SnS2, sheet, two layers, turned 180°, S over S by HSE -> ionization potential 7.34 eV
GaInSSe, 2D form, bilayer, one layer rotated by 180°, Se directly above In by r²SCAN+D3(BJ) (remark: doubtful) -> ionization potential 6.45 eV
AsSbSe$_2$Te, 2D form by PBE+D3(BJ) (remark: doubtful) -> ionization potential 5.44 eV
Se$_2$Sn, 2D form, bilayer, 0° twist, Se over deeper-lying Se by PBE+D3 -> ionization potential 5.75 eV
SeTeW, 2D form, parallel-stacked bilayer, Te on top of W by rVV10 (remark: doubtful) -> ionization potential 5.43 eV
InSe, 2D form, bilayer, one layer rotated by 180°, Se directly above In by PBE+D3(BJ) -> ionization potential 5.66 eV
Sb$_2$Se$_2$Te, 2D form, parallel-stacked bilayer, Se on top of Te by r²SCAN+D3(BJ) -> ionization potential 5.36 eV
Bi$_2$SSe$_2$, 2D form, parallel-stacked bilayer, Se on top of S by HSE06+D3(BJ) -> ionization potential 5.93 eV
SbScSe$_2$Te, 2D form, bilayer, one layer rotated by 180°, Te directly above Se by PBE+D3(BJ) (remark: doubtful) -> ionization potential 3.92 eV
Bi$_2$S$_3$, 2D form by HSE06@PBE -> ionization potential 6.82 eV
MoSSe, 2D form by DFT-LDA (remark: doubtful) -> ionization potential 5.53 eV
Bi$_2$Te$_3$, 2D form, parallel-stacked bilayer, Te on top of Te by HSEsol -> ionization potential 5.51 eV
MoSeTe, 2D form, parallel-stacked bilayer, Se on top of Te by DFT-LDA (remark: doubtful) -> ionization potential 4.43 eV
MoTe2, sheet, two layers, parallel, Te over a hollow by optB88-vdW (remark: doubtful) -> ionization potential 5.05 eV
ScBiSe2Te, sheet, two layers, turned 180°, Te over Bi by PBE+D3(BJ) (remark: doubtful) -> ionization potential 3.92 eV
BiSbTe$_3$, 2D form, parallel-stacked bilayer, Te on top of Sb by PBEsol+D3(BJ) (remark: doubtful) -> ionization potential 4.84 eV
Bi2Se2Te, sheet, two layers, turned 180°, Se over Te by r²SCAN -> ionization potential 5.84 eV
InGaTe2, sheet by vdW-DF-cx (remark: doubtful) -> ionization potential 5.26 eV
S$_2$W, 2D form by GGA-PBEsol -> ionization potential 5.73 eV
SSeW, 2D form, bilayer, one layer rotated by 180°, S directly above W by LAK (remark: doubtful) -> ionization potential 4.34 eV
CaCl$_2$, 2D form, parallel-stacked bilayer, Cl on top of Ca by r²SCAN+D3(BJ) -> ionization potential 8.41 eV
CGe, 2D form, bilayer, 180° twist, C above a hollow site by SCAN -> ionization potential 5.14 eV
Bi2SeTe2, sheet, two layers, parallel, Te over Te by r²SCAN+D3(BJ) (remark: doubtful) -> ionization potential 5.96 eV
MoSe$_2$, 2D form by rev-vdW-DF2 -> ionization potential 5.54 eV